r2SCAN-D4/SMD//B3LYP-D4 predicts that HF-mediated Si–Ge bond hydrolysis in SiH$_{2}$(GeH$_{3}$)–GeH$_{3}$ (SiGe cluster model) in water (1 M etchant, +3 explicit H2O, direct reaction, no adduct formed) (remark: this method missed its lab check) has a free energy of the pre-reaction complex with respect to the isolated reactants at 25 °C of 26.6 kJ/mol, a first-step Gibbs energy barrier relative to the infinitely separated reactants (Si–O bond making, Si–Ge bond breaking and H transfer, 25 °C) of 117.5 kJ/mol, a Gibbs free energy of the intermediate (bond cleaved, new group on the central atom) relative to the separated reactants at 25 °C of 109.7 kJ/mol, a relative Gibbs energy of TS2 (4 H transfers, 25 °C, separated reactants = 0) of 99.3 kJ/mol and a Gibbs free energy change from the separated reactants to the product complex at 25 °C of -17.2 kJ/mol.

ωB97M-V/SMD//B3LYP-D4 gives the wet-etch reaction in which liquid water breaks the Si-Si bond of silicon modeled as a SiH(SiH$_{3}$)F-SiH$_{3}$ cluster (in neat water with 3 additional explicit waters, associative route) (remark: this method missed its lab check) a free energy of the pre-reaction complex with respect to the isolated reactants at 25 °C of 15.7 kJ/mol, a ΔG(separated reactants → intermediate adduct) at 25 °C of 71.5 kJ/mol, a ΔG(25 °C) for separated reactants → TS2 (2 H transfers accompanying Si–Si cleavage) of 91.3 kJ/mol and a Gibbs free energy change from the separated reactants to the product complex at 25 °C of -84.7 kJ/mol.